Calculated properties

Q: What does HSE06 on r²SCAN geometries give for an O atom (bonded to 3 In; 2.95 Å from the defect) at an O vacancy holding one H (charge -1; as H on metal; the missing O was bonded to 4 In; nearest metals In at 1.9 Å, In at 2.0 Å, In at 2.5 Å, In at 2.7 Å and Ga at 3.6 Å) in amorphous InGaZnO4 of low density (5.53 g/cm³) (remark: such values missed their lab check; a learned potential made the glass; metals trap two of the electrons, and in HSE06 such forms are almost never as stable as charge +1; includes a lasting rearrangement of the glass)?
A: The quadrupole coupling C_Q of ¹⁷O is 3.70 MHz.